DFT results

Calculations on Bi2In6PSb3 (space group Cm) (+3% [001] uniaxial strain, lateral dimensions fixed) with MS1 yield a density of states within about 0.4 eV of the Fermi level of 0.098 states/eV per atom.

Calculations on AgAlTe2 (space group Amm2) with OFR2 yield a density of states within about 0.4 eV of the Fermi level of 0.186 states/eV per atom.

Calculations on MoWSi4 (space group P4/nmm) with WC yield a density of states within about 0.4 eV of the Fermi level of 0.112 states/eV per atom.

With DFT (r2SCAN), we obtain for AsFe3W2 (space group P6_3/mmc) (using the W2Fe3P cell parameters) a density of states within about 0.4 eV of the Fermi level of 0.682 states/eV per atom, a spin polarisation near the Fermi level of -14.37 % and a largest spin moment on one atom of 2.441 μB.

Calculations on BaSe3Y2 (space group P-3m1) (P-3m1 configuration) with TM yield a density of states within about 0.4 eV of the Fermi level of 0.407 states/eV per atom.

Calculations on ZrTaGaC (space group P63mc) with DFT-PBEsol yield a density of states within about 0.4 eV of the Fermi level of 0.312 states/eV per atom.

With DFT-PBEsol, we obtain for CoMnV6 (space group Cmmm) a density of states within about 0.4 eV of the Fermi level of 0.872 states/eV per atom.

With HSEsol, we obtain for V6AlSn (space group P-3) a density of states within about 0.4 eV of the Fermi level of 0.873 states/eV per atom.

With hybrid DFT (HSE06), we obtain for FeIr4 (space group C2/m) a density of states within about 0.4 eV of the Fermi level of 0.515 states/eV per atom and a largest spin moment on one atom of 3.557 μB.

With vdW-DF2, we obtain for Fe5InS8 (space group C2/m) a density of states within about 0.4 eV of the Fermi level of 0.766 states/eV per atom, a spin polarisation near the Fermi level of -16.42 % and a largest spin moment on one atom of 0.866 μB.

Calculations on Au2Ga3Zn (space group Pn-3m) with PBEsol+D3(BJ) (remark: doubtful) yield a density of states within about 0.4 eV of the Fermi level of 0.348 states/eV per atom.

With WC, we obtain for Hf3MnSc3SeTe (space group P-6) (FM spin arrangement) a density of states within about 0.4 eV of the Fermi level of 0.962 states/eV per atom, a spin polarisation near the Fermi level of -0.21 % and a largest spin moment on one atom of 0.730 μB.